{"compound": "cesium tin(IV) iodide", "space_group": "#225", "system": "uniaxial strain ε = -0.75% along [111]", "method": "PBE", "remark": "doubtful: the gap is so narrow that the bands may be inverted", "mh* (harmonic average over directions) [m_0]": 0.993}
{"compound": "molybdenum ditelluride", "system": "freestanding sheet", "method": "PBE", "mh* (harmonic average over directions) [m_0]": 0.700}